Computed values

r²SCAN, from the optical spectrum gives Ti3TaAl2C2 (P3m1) a free-carrier plasma energy of 3.25 eV.
PBEsol, from the optical spectrum predicts that V3Sn (Cmcm) (wavelength: 555, thickness: 200) has a free-carrier plasma energy of 2.95 eV.
r²SCAN, from the optical spectrum predicts that Fe2Co2Al7 (C2/m) has a free-carrier plasma energy of 3.47 eV.
r²SCAN, from the optical spectrum predicts that TiNiZn3 (P4/nmm) has a free-carrier plasma energy of 3.50 eV.
r²SCAN, from the optical spectrum predicts that DyRuGa3 (Pm-3m) has a free-carrier plasma energy of 3.52 eV.
r²SCAN, from the optical spectrum gives Ba5Rh6O18 (Im-3) a free-carrier plasma energy of 0.51 eV.
r²SCAN, from the optical spectrum gives Nd5CuBi3 (P63/mcm) a free-carrier plasma energy of 2.86 eV.
r²SCAN, from the optical spectrum gives Ti4SiN3 (P63/mmc) a free-carrier plasma energy of 4.32 eV.
r²SCAN, from the optical spectrum predicts that LaCu4GeP2 (P4/nmm) has a free-carrier plasma energy of 4.55 eV.
r²SCAN, from the optical spectrum gives HfZr2C2 (C2/c) a free-carrier plasma energy of 3.78 eV.
r²SCAN, from the optical spectrum gives SrYCu10 (Pmmm) a free-carrier plasma energy of 5.32 eV.
r²SCAN+rVV10, from the optical spectrum predicts that Dy2Ni2In (P4/mbm) has a free-carrier plasma energy of 3.94 eV.
r²SCAN, from the optical spectrum gives Hf2Ga (I4/mcm) a free-carrier plasma energy of 4.19 eV.
r²SCAN, from the optical spectrum gives Zr3Ge (P42/n) a free-carrier plasma energy of 1.53 eV.
r²SCAN, from the optical spectrum predicts that Mg2Pd5Te (Pbam) has a free-carrier plasma energy of 3.88 eV.
r²SCAN, from the optical spectrum gives NaFe4Sb12 (Im-3) (wavelength: 633, thickness: 10) a free-carrier plasma energy of 1.64 eV.
r²SCAN, from the optical spectrum predicts that Tm2Au2Sn (P42/mnm) has a free-carrier plasma energy of 3.26 eV.
r²SCAN, from the optical spectrum gives YNiB4 (I4/mmm) a free-carrier plasma energy of 2.76 eV.
r²SCAN, from the optical spectrum predicts that Cs6Au3Hg (P21/m) has a free-carrier plasma energy of 1.15 eV.
r²SCAN, from the optical spectrum predicts that UHf4N6 (Cmcm) has a free-carrier plasma energy of 2.20 eV.
r²SCAN+rVV10, from the optical spectrum gives YNiGe2 (Cmcm) a free-carrier plasma energy of 4.62 eV.
r²SCAN, from the optical spectrum predicts that Y3S4 (R3m) has a free-carrier plasma energy of 2.69 eV.
PBEsol, from the optical spectrum gives Ti3GaC4 (Pm-3m) (wavelength: 532, thickness: 10) a free-carrier plasma energy of 4.96 eV.
r²SCAN, from the optical spectrum gives Pd5AgP (P4/mmm) a free-carrier plasma energy of 4.99 eV.